Simulation summary

| compound | symmetry | case | method | remark | result |
|---|---|---|---|---|---|
| MgO | Fm-3m, No. 225 | Al on the Mg site complexed with a H interstitial defect (Al(Mg)–H(i)), charge 0, Cs symmetry, local vibrational mode: the 4th highest of 4, mainly a stretch of O-Al | r2SCAN | may lie within the host's longitudinal optical band | mode kinetic energy fraction on O at 1.79 Å from the defect's Al 0.29; proportion of the vibrational mode's kinetic energy localised on the aluminum of the defect 0.25; mode kinetic energy fraction on O at 2.15 Å from the defect's H 0.03; angle between ⟨100⟩ and the displacement of the defect Al atom 4 ° |
| product complex of IrF6 + Al(N(CH3)2)3 = Ir(N(CH3)2)F5 + Al(N(CH3)2)2F (gas-phase ligand exchange) | - | on the quartet potential energy surface | PBE0-D3(BJ)//ωB97X-D3(BJ) | not checked against measurements; spin-contaminated; strong spin-orbit coupling is left out | enthalpy change from the free reactants at 298 K -588.4 kJ mol⁻¹ |
| amorphous Nb2O5 | - | reaction Nb-O + CH3OH → Nb-OCH3 + H-O of one molecule with one Nb-O bond, at one 2.15 Å bond picked as typical, with the attacked Nb bonded to 6 O, and the leaving O to 3 Nb at angles of 118° and 131° to the bond | transition-state theory on r2SCAN+rVV10 | not checked against measurements; a learned potential made the glass; other bonds change too; may be several orders of magnitude too high; the search is unsure in glasses with a metal; includes the molecule's move from another atom, where it may react more easily; the attacked bond doesn't fully break; no tunnelling or back reaction | intrinsic rate constant at 25 °C with the molecule in place at the bond (log10 of the value in s⁻¹) -10.9 |
| rhombohedral LaAlO3 | R-3c | Mn on Al's site, in its lowest form at each charge | DD-r2SCAN | rough, as the host's stress is far from linear; not checked against measurements | V_rel (q = -1, EF = VBM) 13.5 Å3; relaxation volume (charge state -1, electron reservoir at the CBM) 14.8 Å3 |
| the reaction CH3CH2OH* → CH3CH2O* + H* on Mo(110) precovered with 2.3 (Cp) per nm² | - | 1.75 nm² cell | harmonic transition-state theory on rev-vdW-DF2 | this method missed its lab check on clean surfaces' barriers; any barrier to entering the layer is left out | base-10 logarithm of the reaction probability per incident gas molecule at 300 °C, if not blocked by the layer 0.0 |
| H + Al(C2H5)3 → H2 + Al(C2H4)(C2H5)2 (abstraction, gas phase) | - | - | ωB97X-D3(BJ) | - | distance between the C and H atoms of the reacting bond in the first reactant 1.10 Å; Mayer bond order of the first reactant's reacting carbon–hydrogen bond 0.96; Hirshfeld charge of Al in the first reactant 0.57 e; partial charge on the reacting carbon atom of the first reactant (Hirshfeld) -0.12 e |
| gaseous Rh(O2CH)3 | - | name: tris(formato)rhodium | binary-encounter-Bethe (BEB) theory on G0W0 levels//ωB97X-D3(BJ) | not checked against measurements | total electron-impact ionization cross section Q_ion(100 eV) 20.8 Å²; total electron-impact ionization cross section Q_ion(200 eV) 17.9 Å²; total electron-impact ionization cross section Q_ion(500 eV) 11.2 Å²; total electron-impact ionization cross section Q_ion(1000 eV) 6.98 Å² |
| baddeleyite (ZrO2) | - | Mg on the Zr site complexed with an O-site vacancy (Mg(Zr)–V(O)), charge -1, spin 1/2, on the O site with 3 Zr at a mean 2.09 Å, about C1 symmetry, nucleus: Zr with 7 O at 2.06 to 2.27 Å, 3.4 Å from the atom with the most spin | PBEsol on HSE06 geometries | - | Voronoi atomic spin population ρ 0.012 electrons |
| adsorbed aniline on the bare (100) surface of nickel | - | molecularly adsorbed at 1.04 per nm² | r2SCAN+rVV10 | - | slab deformation energy 0.24 eV; deformation energy of the adsorbate 1.03 eV; ΔE_int of the deformed adsorbate and slab -4.46 eV; non-local dispersion part of the adsorption energy -0.75 eV |
| Al8SbAs7 | F-43m, No. 216 | Ti interstitial defect (Ti(i)), alloy with an ordered atomic arrangement | r2SCAN | - | titanium Bader net charge at a total defect charge of +2 1.15 e; titanium Bader net charge at a total defect charge of +1 0.93 e |
| one Ti atom on a free-standing pristine MoSe2 monolayer with the trigonal prismatic 1H structure | - | - | r2SCAN+rVV10 | this method missed its lab check; the saddle is unconfirmed; the highest hop lies on one face, not in the crossing | transition-state energy for penetration relative to the free atom -1.41 eV |
| clean anatase-TiO2(101) slab | - | C atom (bonded to 3 H and N; one of 2 alike) of intact adsorbed HNMe2, at a coverage of 0.86/nm² | r2SCAN ΔSCF on r2SCAN+rVV10 geometries | not checked against measurements | ΔBE(C 1s) relative to C bonded to 3 H and N in HNMe2(g) -0.03 eV; initial-state part of the C 1s shift (relative to C bonded to 3 H and N in gaseous HNMe2) 1.32 eV; final-state (screening) part of the C 1s shift (relative to C bonded to 3 H and N in gaseous HNMe2) -1.35 eV |
| Ni3Si | Pm-3m, No. 221 | interstitial He diffusion, at the highest-energy saddle point for 3D diffusion, He coordinated by 1 Ni and 1 Si | r2SCAN | - | lower vibrational energy ħω of He perpendicular to the migration path (host atoms fixed) 50 meV; higher He vibrational frequency ħω normal to the jump path in a rigid host lattice 109 meV |
| α-cristobalite SiO2(101) surface with 4.9 single silanol groups per nm² | - | band of the Si-O stretch of O bonded to Si and Y (the lower in wavenumber of 2 such; one mode per cell) at the reacting site before the step Y-O-H* + HfCl4 → Y-O-HfCl3* + HCl (earlier: YCp3 binds at O-H and loses Cp as CpH, then H2O replaces the grafted group's Cp with OH, releasing CpH (twice)), cell area 1.6 nm² | PBEsol | one OH had gained or lost an atom beforehand, which the equation doesn't show | bond length averaged over the stretching bonds 1.598 Å |
| 4H-SiC | P63mc, No. 186 | Ge on the Si site complexed with a Si-site vacancy (Ge(Si)–V(Si)), Si(k) and Si(k) sites, total magnetization 2 μ_B (q = -2) and 1 μ_B (q = -3) | DD-r2SCAN | the spin is unsure; the pair isn't bound at some charges; such values missed their lab check | Franck–Condon relaxation energy in charge state -2 after a vertical transition from charge state -3 0.35 eV; SHR in charge state -2, from the geometry of charge state -3 4.8; ħω_eff, charge state q = -2, along the -2/-3 configuration coordinate 65 meV; Franck–Condon relaxation energy in charge state -3 after a vertical transition from charge state -2 0.38 eV; SHR in charge state -3, from the geometry of charge state -2 5.0; ħω_eff, charge state q = -3, along the -2/-3 configuration coordinate 69 meV |
| reaction SiH2I2* → SiHI2* + H* on Si-terminated Mo3Si(110) precovered with 3.0 CO per nm² | - | surface cell area 1.35 nm² | RPBE//rev-vdW-DF2 | - | activation barrier for the back reaction starting from separately adsorbed products 0.09 eV; ETS − E(gas-phase reactant) -0.67 eV; transition-state energy relative to that on the clean surface, both referenced to the gas phase 0.14 eV |